Calculated properties

Pd4Au3In4 in Immm, no. 71 by DFT-r2SCAN -> maximum ρλ over the transport axes 18.0 ×10⁻¹⁶ Ω m²
Sr2Ni7 in R-3m, no. 166 by DFT-r2SCAN -> maximum ρλ over the transport axes 25.3 ×10⁻¹⁶ Ω m², current spin polarization 17 %